Computed values

At the r²SCAN level, Li16Zn8Ge8O31(O2) (P1) shows a volume of 10.8 Å3/atom.
According to r²SCAN, zinc-blende germanium carbide has a bulk modulus B of 188 GPa.
At the r2SCAN+U level, NiAs$_2$O$_4$ (P4$_2$/mbc, tetragonal) shows a shear modulus G of 31 GPa and an E of 81 GPa.
According to r²SCAN, AlMgBaLiGeN$_4$ (I-4, tetragonal) has a shear modulus G of 72 GPa and an E of 178 GPa.
At the r2SCAN+rVV10 level, tin(IV) selenide (Fdd2, orthorhombic) shows a net magnetization of 0.00 μB/atom.
At the HSE06+D3 level, WO2(SeO4) (P21/c) shows a calculated E$_g$^dir of 4.05 eV, a calculated band gap in the presence of spin-orbit coupling of 4.03 eV, a theoretical density of 5.32 g/cm³ and an energy relative to competing phases of 86 meV atom⁻¹.
According to r²SCAN, the TiGe$_3$Si$_8$N$_{16}$(100) surface (Pm, monoclinic) (remark: may be polar) has a surface energy per unit area of 2.08 J m-2.
At the r²SCAN level, the (112) surface of VW4Ge2Si (I4/mcm) shows a surface energy per unit area of 2.18 J m-2.
According to r²SCAN, the Al$_2$La$_3$B$_3$O$_{12}$(100) surface (Ia-3d, cubic) has a surface energy per unit area of 0.14 J m-2.
At the r²SCAN level, Ni$_{16}$V$_6$Si$_7$ G-phase shows a ΔE$_f$ of -0.50 eV atom⁻¹.
At the HSE level, CaLaAlO4 (Pnma) shows a ΔE$_f$ of -3.31 eV atom⁻¹.
At the HSE level, Al$_4$CuNa$_3$O$_8$ (P1, triclinic) shows a calculated E$_g$^dir of 3.28 eV, a theoretical density of 3.12 g/cm³ and an energy relative to competing phases of 40 meV atom⁻¹.
At the r²SCAN level, the MoLaCa$_2$O$_5$N(221) surface (Cmc2$_1$, orthorhombic) shows a surface energy per unit area of 0.79 J m-2.
Measurements on InVO4 (phase not stated) find a density of 4.61 g/cm³ (crystalline phase). At the r²SCAN level, indium orthovanadate (P-1, triclinic) (NSP calculation) shows a theoretical density of 5.68 g/cm³ and a cohesive energy E$_c$ of 5.28 eV atom⁻¹.
At the the study of a defect in HSE06 (with r2SCAN+rVV10's lattice and size correction) level, the point defect $\mathrm{H_{i}}$ in TiAg$_2$Cs$_2$Te$_4$ (P4$_2$/mcm, tetragonal) shows a donor ionisation energy E$_C$ − E$_D$ calculated with HSE06 of 0.97 eV, a defect acceptor ionization energy E$_A$ − E$_V$ calculated with HSE06 of 0.95 eV, a distance of the deepest charge transition level from the closer band edge, calculated with HSE06 of 0.61 eV and an E$_f$(H_i⁺, E$_F$ = E$_{VBM}$) from HSE06 referenced to H$_2$(g) of 1.19 eV.
At the r²SCAN level, Y6Pd16Si7 (Fm-3m) shows a theoretical density of 8.40 g/cm³, an energy relative to competing phases of 54 meV atom⁻¹, a cohesive energy E$_c$ of 5.15 eV atom⁻¹ and a Fermi-level density of states of 0.51 per eV per atom.